{"formula": "Ga₂AlBN₄", "sg": "R3m", "xc": "PBEsol", "single-crystal elastic constant C13 [GPa]": 100.1, "single-crystal elastic constant C33 [GPa]": 519.6, "single-crystal elastic constant C44 [GPa]": 98.49, "Poisson's ratio (Voigt–Reuss–Hill average)": 0.329, "HV (empirical estimate) [GPa]": 12.52, "longitudinal sound velocity vl (polycrystalline) [km s⁻¹]": 8.107}